Formula & Space group & Case & Theory & Result \\
\hline
Mg4AuCu2Al & C2/m & - & LDA & calculated band gap 0.00 eV \\
Sc3TlO & Pm-3m & - & r2SCAN & density 6.725 g/cm³; mean distance to the nearest neighbour 2.406 Å; lattice constant a 4.443 Å; mean distance from the Tl site to its 12 nearest neighbours 3.142 Å \\
La4FeCuCo2Ge8 & Cm & (001) plane strained biaxially by -4.5% & r2SCAN & density of states within about 0.4 eV of the Fermi level 0.484 states/eV per atom; energy relative to the unstrained cell 44.13 meV/atom; mean in-plane stress, positive in tension -8.584 GPa \\
NaAuTe2 & C2/m & - & optPBE-vdW & volume 31.9 Å³/atom \\